We ran r²SCAN on Sr<sub>4</sub>AsBiO (I4mm) (on the lattice of Sr4SbBiO) and found that its static dielectric constant κ is 22.0.
When SnSi2Ge3 (P3m1) (-1.5% biaxial strain in the (0001) plane) is calculated with r²SCAN, the total energy per atom referenced to zero strain is 6.080 meV atom⁻¹ and the direction-averaged in-plane stress σ<sub>ip</sub> (positive for tension) is -2.651 GPa.